Simulation summary

interstitial H in amorphous In-Ga-Zn oxide (In:Ga:Zn = 1:4:1), 174-atom sample no. 6, Fermi level at the conduction band minimum, against ½H2 | HSE (remark: a learned potential made the glass; the activation energy is too high, to judge by measurements) | lowest formation energy plus long-range migration barrier (charge +1) 0.68 eV
interstitial H in amorphous In-Hf oxide (In:Hf = 5:1), 155-atom sample no. 1, Fermi level at the conduction band minimum, against ½H2 | r²SCAN (remark: a learned potential made the glass; the activation energy is too high, to judge by measurements on In-Ga-Zn oxides) | lowest formation energy plus long-range migration barrier (charge +1) 0.12 eV
H interstitial in amorphous In-Ga-Zn-O (In:Ga:Zn = 1:3:6), 154-atom cell, configuration 1, Fermi energy at the conduction band edge, ½H₂ reference | HSE (remark: a learned potential made the glass; the activation energy is too high, to judge by measurements) | lowest formation energy plus long-range migration barrier (charge +1) 0.35 eV